RPBE gives O at the Σ11 (332)[1-10] symmetric tilt grain boundary in fcc Cu (segregant areal density 0.83 nm^-2) (remark: the same calculation in r2SCAN missed its lab check) a segregation energy from its most stable site in bulk Cu (negative if bound) (most stable site) of -0.84 eV.